Calculated properties

triclinic perovskite bismuth nickel oxide
functional: HSE06, on the structure from r2SCAN+U, of the electrons alone, at long wavelengths
refractive index n: 2.586
birefringence Δn: 0.175

Ba3SrSc2Ta2O12 (Pn-3m)
functional: r²SCAN
modulus of rigidity: 101 GPa
elastic modulus (E): 252 GPa

GaFe₂NiTe₂ (No. 194)
functional: r²SCAN
modulus of rigidity: 18 GPa
elastic modulus (E): 47 GPa

calcium titanosilicate (No. 15)
functional: PBE0, of the electrons alone, at long wavelengths
birefringence Δn: 0.182
refractive index n: 1.944
measured: refractive index 1.9 (sphene (titanite), at 589 nm, least principal value); CaTiSiO5 (sphene (titanite), P21/c): size of the birefringence 0.12 (single crystal, at 589 nm)